Calculated properties

Compound & Case & Method & Remark & Adsorption energy before reaction (negative if bound) [eV] & Reaction energy (from the separated reactants to the product) [eV] & Reaction energy (from the separated reactants to the product, at the best site found) [eV] \\
\hline
bare Rh(111) surface & reaction WF6 → WF5* + F* (dissociative adsorption), 0.99 nm² simulation cell & RPBE//r2SCAN+rVV10 & not checked against measurements; its electronic state is in doubt; r2SCAN+rVV10's magnetism here may be an artefact & 1.44 & 1.64 & 1.22 \\